HfTi$_2$Ni$_3$PdAs$_4$ (#6) by r²SCAN => elastic constant C$_{11}$ 211 GPa, elastic constant C$_{12}$ 105 GPa, elastic constant C$_{13}$ 96.8 GPa, elastic constant C$_{22}$ 223 GPa, elastic constant C$_{23}$ 111 GPa, elastic constant C$_{33}$ 266 GPa
Ga$_4$SnO$_7$ (#31) by r²SCAN => elastic constant C$_{44}$ 14.3 GPa, elastic constant C$_{55}$ 20.5 GPa, elastic constant C$_{66}$ 33.3 GPa
LiSn(NH$_2$)$_3$ (#14) by r2SCAN+rVV10 => elastic constant C$_{46}$ -2.8 GPa
Y$_8$Se (#189) by r²SCAN => elastic constant C$_{11}$ 69.4 GPa, elastic constant C$_{12}$ 31.4 GPa, elastic constant C$_{13}$ 29.6 GPa, elastic constant C$_{33}$ 83.9 GPa, elastic constant C$_{44}$ 35.1 GPa
Y6SnP2Se3 (C2/m) by r²SCAN => elastic constant C$_{11}$ 167 GPa, elastic constant C$_{12}$ 29.0 GPa, elastic constant C$_{13}$ 31.4 GPa, elastic constant C$_{22}$ 134 GPa, elastic constant C$_{23}$ 65.9 GPa, elastic constant C$_{33}$ 133 GPa
SnGeTeSe (R3m) by r2SCAN+rVV10 => elastic constant C$_{11}$ 58.3 GPa, elastic constant C$_{12}$ 20.0 GPa, elastic constant C$_{13}$ 15.8 GPa, elastic constant C$_{33}$ 20.7 GPa, elastic constant C$_{44}$ 10.2 GPa, elastic constant C$_{14}$ -6.2 GPa
Ba$_4$Pt$_3$O$_9$ (#1) by r²SCAN => elastic constant C$_{45}$ 0.2 GPa, elastic constant C$_{46}$ -2.8 GPa, elastic constant C$_{56}$ 0.5 GPa
Ba2As2TeO9 (P-1) by r²SCAN => elastic constant C$_{44}$ 27.4 GPa, elastic constant C$_{55}$ 27.2 GPa, elastic constant C$_{66}$ 10.6 GPa, elastic constant C$_{14}$ 3.7 GPa, elastic constant C$_{15}$ 0.8 GPa, elastic constant C$_{16}$ 1.4 GPa